DFT results

r2SCAN+rVV10 predicts that the reaction O-H* + Si2Cl6 → O-Si(SiCl3)Cl2* + HCl (first ligand exchange; SiCl3 = trichlorosilyl) on hydroxyl-terminated α-Al2O3(0001), 15.3 bridging OH per nm² (periodic surface cell, 1.37 nm²) has a ΔE_ZPE of the TS with respect to the separated reactants of -0.01 eV. DFT-r2SCAN predicts that Zr-substituted beta-Ga2O3 (C2/m, Ga-site fraction 1.67%, dopant concentration 6.3×10²⁰ cm⁻³) (periodic array of neutral dopants, site beside 6 O, at the undoped r2SCAN lattice, site symmetry m) (remark: not checked against measurements) has an average Zr nearest-neighbor distance of 2.094 Å, a length of the shortest bond to zirconium of 2.017 Å, a largest first-shell Zr–neighbor separation of 2.184 Å, a distance of Zr from the ideal lattice position of 0.11 Å and a mean radius R1 of the replaced atom's first coordination shell in the dopant-free host of 1.998 Å. DFT-r2SCAN predicts that the Σ89 (13 3 0)[001] symmetric tilt grain boundary in bcc W (remark: not checked against measurements) has an ideal work of separation referenced to relaxed pristine surfaces of 5.70 J m-2 and a perfect-crystal cleavage energy for the planes of the boundary of 8.39 J m-2. ωB97X-D3(BJ) gives gaseous RhCl(PF3)⁺ (doublet, cation of: chloro(trifluorophosphine)rhodium) a zero-point energy correction of 0.345 eV, a harmonic wavenumber of the lowest-frequency vibration of 59 cm-1 and a highest harmonic vibrational frequency of 1055 cm-1. ωB97X-D3(BJ) gives gaseous BBr3(thf)⁺ (doublet, cation of: tribromo(tetrahydrofuran)boron) a largest Br–B–O bond angle of 115 °. HSE06 on r2SCAN+rVV10 geometries predicts that a 5-layer stack of BN in Ab Ca Ac Ca Ac stacking (stacking listed bottom to top, anions in uppercase) (remark: not checked against measurements) has an energy of the top of the valence band measured from the vacuum level on the upper side, at 0.93 of the distance from Γ to K of -6.618 eV, a layer 1 contribution to the VBM (layers counted from the bottom) of 1 %, a layer 2 contribution to the VBM (layers counted from the bottom) of 12 %, a layer 3 contribution to the VBM (layers counted from the bottom) of 28 %, a layer 4 contribution to the VBM (layers counted from the bottom) of 36 % and a layer 5 contribution to the VBM (layers counted from the bottom) of 24 %. scalar-relativistic PBE0 gives a neutral Cr atom interacting with a neutral Os atom in vacuum (lowest state found, referenced to the free atoms) (remark: not checked against measurements) an interatomic potential energy U(r) at r = 0.3 Å of 10078.9 eV, an interatomic potential energy U(r) at r = 0.35 Å of 6708.4 eV, an interatomic potential energy U(r) at r = 0.4 Å of 4558.6 eV, an interatomic potential energy U(r) at r = 0.45 Å of 3181.7 eV, an interatomic potential energy U(r) at r = 0.5 Å of 2282.9 eV and an interatomic potential energy U(r) at r = 0.6 Å of 1242.0 eV. r2SCAN-D4//ωB97X-D3(BJ) gives the reaction HfF4(OH2)(g) → HfF4(g) + H2O(g) (remark: not checked against measurements) an energy required to break the bond at T = 0 K of 0.74 eV.